Simulation summary

We ran DFT (PBEsol) on the (100) surface plane of tetragonal AgCl (P42/mnm) (14.1 Å thin film) and found that its mean distance to the nearest neighbour is 2.498 Å, its distance between the film's outermost nuclei is 10.75 Å and its shortest distance between two atoms is 2.472 Å.

When a (101) slab of Co2BaSi2 (thickness t ≈ 11 Å (ordered-cell indices), As substitution at the outermost Si sites) is calculated with DFT (PBEsol), the mean distance to the nearest neighbour is 2.418 Å, the height between the outermost atoms is 10.16 Å and the distance from a replaced site to the nearest atom of the rest of the film is 2.216 Å.

We ran hybrid DFT (HSE06) on the (001) surface of LuScO3 (Pnma) (10.6 Å film) and found that its mean distance to the nearest neighbour is 2.081 Å, its distance between the film's outermost nuclei is 9.570 Å and its shortest distance between two atoms is 2.015 Å.

We ran DFT (r2SCAN) on the (11-20) surface plane of hexagonal AuBaGe (P-6m2) (11.1 Å thin film) and found that its mean distance to the nearest neighbour is 2.829 Å, its distance between the film's outermost nuclei is 9.183 Å and its shortest distance between two atoms is 2.494 Å.

We ran DFT (PBEsol) on the (10-10) surface plane of hexagonal CoIr5 (P-62m) (12.1 Å thin film) (remark: not the ground state) and found that its mean distance to the nearest neighbour is 2.570 Å, its distance between the film's outermost nuclei is 10.54 Å and its shortest distance between two atoms is 2.518 Å.

We ran DFT (r2SCAN) on the (110) surface plane of monoclinic RhIr2La4 (C2/m) (12.2 Å thin film) and found that its mean distance to the nearest neighbour is 2.775 Å, its distance between the film's outermost nuclei is 10.96 Å and its shortest distance between two atoms is 2.707 Å.

When the (001) surface plane of tetragonal Ta4HfC5 (I4/m) (6.7 Å thin film) is calculated with DFT (r2SCAN), the mean distance to the nearest neighbour is 2.165 Å, the distance between the film's outermost nuclei is 4.631 Å and the shortest distance between two atoms is 2.081 Å.

When a sheet of 4H-AgI (P63mc) (3 layers) is calculated with HSE06+D3, the mean distance to the nearest neighbour is 2.868 Å, the height between the outermost atoms is 18.84 Å and the mean spacing of the layers is 7.389 Å.

When the (010) surface of TaNb2Mo3 (Amm2) (6.4 Å film) is calculated with DFT (r2SCAN), the mean distance to the nearest neighbour is 2.548 Å, the distance between the film's outermost nuclei is 4.917 Å and the shortest distance between two atoms is 2.405 Å.

When the (10-10) surface of W2Fe3Si (P63/mmc) (4.1 Å film) is calculated with DFT (PBEsol), the mean distance to the nearest neighbour is 2.372 Å, the distance between the film's outermost nuclei is 2.763 Å and the shortest distance between two atoms is 2.298 Å.

When the (11-20) surface plane of trigonal InB2P2As (P3m1) (7.0 Å thin film) is calculated with DFT (r2SCAN), the mean distance to the nearest neighbour is 2.045 Å, the distance between the film's outermost nuclei is 6.638 Å and the shortest distance between two atoms is 1.912 Å.

When the (101) surface of LaCu2P2 (I4/mmm) (11.0 Å film) is calculated with DFT (r2SCAN), the mean distance to the nearest neighbour is 2.447 Å, the distance between the film's outermost nuclei is 9.976 Å and the shortest distance between two atoms is 2.233 Å.

When a (101) slab of Au3Zr2Mg (~12 Å thick ({301} of the parent tetragonal lattice), outermost Au replaced by Cu) is calculated with DFT (PBEsol), the mean distance to the nearest neighbour is 2.802 Å, the height between the outermost atoms is 10.44 Å and the distance from a replaced site to the nearest atom of the rest of the film is 2.680 Å.

We ran DFT (r2SCAN) on the (11-20) surface of MgYAu4Zn2 (R-3m) (9.0 Å film) and found that its mean distance to the nearest neighbour is 2.722 Å, its distance between the film's outermost nuclei is 6.976 Å and its shortest distance between two atoms is 2.670 Å.

When a (11-20) slab of ordered Cs1.5Rb1.5Bi (~10 Å thick, outermost Cs replaced by Na) is calculated with DFT (PBEsol), the mean distance to the nearest neighbour is 3.411 Å, the height between the outermost atoms is 8.682 Å and the distance from a replaced site to the nearest atom of the rest of the film is 3.116 Å.

When the (10-11) surface plane of rhombohedral Sn2AuNi2Sb2 (R-3m) (11.0 Å thin film) is calculated with DFT (r2SCAN), the mean distance to the nearest neighbour is 2.620 Å, the distance between the film's outermost nuclei is 9.810 Å and the shortest distance between two atoms is 2.530 Å.